DFT results

w-AlN with 6.25% Zr and 2.08% compensating vacancies on the cation sublattice, (0001) film, -1% biaxial strain, one Al44Zr3N48 SQS; LDA (remark: not checked against measurements); open-circuit LA velocity along c, v_L^D 10.18 km/s
Na-Ga co-doped wurtzite ZnO with 8.33% Na and 8.33% Ga on the cation sites, relaxed lattice parameters and positions (zero stress), one Zn40Na4Ga4O48 SQS, no configurational averaging; r2SCAN+rVV10 (remark: not checked against measurements); open-circuit LA velocity along c, v_L^D 6.18 km/s
beryllium-doped wurtzite ZnO (25% of cation sites), relaxed lattice parameters and positions (zero stress), one Zn36Be12O48 SQS, no configurational averaging; PBEsol (remark: not checked against measurements); open-circuit LA velocity along c, v_L^D 6.89 km/s
wurtzite Al0.75Sc0.25N:Mg (6.25% of cation sites) with compensating N vacancies (2.08% of N sites), relaxed lattice parameters and positions (zero stress), one Al33Sc12Mg3N47 SQS, no configurational averaging; r2SCAN+rVV10; open-circuit LA velocity along c, v_L^D 9.09 km/s
boron-doped wurtzite Al0.67Sc0.33N (16.7% of cation sites), (0001) film, -2% biaxial strain, one Al24Sc16B8N48 SQS; PBEsol (remark: not checked against measurements); open-circuit LA velocity along c, v_L^D 8.50 km/s
wurtzite AlN with Zn on 16.7% of the cation sites and Hf on 16.7% of the cation sites, (0001) film at +2% biaxial strain, one quasi-random Al32Zn8Hf8N48 cell; LDA (remark: not checked against measurements); open-circuit LA velocity along c, v_L^D 7.17 km/s
yttrium-doped wurtzite GaN (33.3% of cation sites), relaxed lattice parameters and positions (zero stress), one Ga32Y16N48 SQS, no configurational averaging; LDA (remark: not checked against measurements); open-circuit LA velocity along c, v_L^D 6.47 km/s
Ca-Ti co-doped wurtzite AlN with 25% Ca and 25% Ti on the cation sites, relaxed lattice parameters and positions (zero stress), one Al24Ca12Ti12N48 SQS, no configurational averaging; PBEsol; open-circuit LA velocity along c, v_L^D 7.85 km/s